Calculated properties

* ZrSe2, sheet: DFT (PBEsol) mean 2D Young's modulus 64.67 N/m
* hafnium disulfide, two-dimensional crystal: PET-MAD-S 1.6 (machine-learned potential) mean 2D Young's modulus 71.41 N/m
* ordered W0.5Mo0.5Te2, two-dimensional crystal: DFT (PBEsol) mean 2D Young's modulus 92.35 N/m
* TiSeTe, sheet: PET-OMAD-S (machine-learned potential) mean 2D Young's modulus 44.43 N/m
* AgSbBr4, two-dimensional crystal: PET-MAD-S 1.6 (machine-learned potential) mean 2D Young's modulus 14.40 N/m
* gallium nitride, two-dimensional crystal: DFT (PBEsol) mean 2D Young's modulus 112.8 N/m
* tin(II) iodide, two-dimensional crystal: vdW-DF-cx mean 2D Young's modulus 16.19 N/m
* tin monosulfide, two-dimensional crystal: PET-OMat-S (machine-learned potential) mean 2D Young's modulus 25.94 N/m
* indium monotelluride, two-dimensional crystal: r2SCAN meta-GGA mean 2D Young's modulus 45.00 N/m
* GeSSe, sheet: PET-OMat-S (machine-learned potential) mean 2D Young's modulus 56.73 N/m
* Bi2Te2Se, two-dimensional crystal: DFT (PBE) mean 2D Young's modulus 50.48 N/m
* lead(II) iodide, two-dimensional crystal: PBE+D3 mean 2D Young's modulus 13.99 N/m
* molybdenum ditelluride, two-dimensional crystal: DFT (PBEsol) mean 2D Young's modulus 87.56 N/m
* indium(I) iodide, two-dimensional crystal: PET-OMat-S (machine-learned potential) mean 2D Young's modulus 11.29 N/m
* Sb4SSe2Te3, two-dimensional crystal: PET-OMAD-S (machine-learned potential) mean 2D Young's modulus 45.66 N/m
* tungsten ditelluride, two-dimensional crystal: SCAN mean 2D Young's modulus 94.70 N/m